Simulation summary

| compound | system | functional | remark | result |
|---|---|---|---|---|
| freestanding (-111)-oriented monoclinic Hf0.5Zr0.5O2 (P21/c) thin film with a thickness of 6 cation layers | Hf and Zr in alternate planes, 2×1 cell, bare, doped with 1 Si for Hf per 88 Å² cell, dopants in the second cation layer | PBEsol on r²SCAN+rVV10 geometries | not checked against measurements | ΔE_sol (reactant α-cristobalite, product m-HfO2) 2.068 eV per Si; doping-induced shift of the dopant-side vacuum level relative to the far-side vacuum level -0.15 eV |
| a free-standing (101) film of 6 cation layers cut from tetragonal (P42/nmc) ZrO2 | indexed on a 3.6 × 3.6 × 5.2 Å cell, with 2 H2O taken up on each face, doped with 1 Si for Zr per 45 Å² cell, dopants in the second cation layer | r²SCAN on r²SCAN+rVV10 geometries | not checked against measurements | ΔE_sol (reactant α-cristobalite, product m-ZrO2) 0.723 eV per Si |